DFT results

| compound | case | method | remark | E_FS − E_IS [eV] |
|---|---|---|---|---|
| trivalent silicon defect bonded to three oxygen atoms near the interface of SiO2 on the polar faces of 4H-SiC | 4.6 Å into the amorphous SiO2 from interface 1, the Si face, (0001), of 4H-SiC against SiO2, total charge 0, reaction: Si• + HF → Si-F + H | RPBE | one path at one site in one model; the released atom ends up bonded, not free; an end point may not be fully relaxed; the reactants have a lower arrangement; not checked against measurements | -2.63 |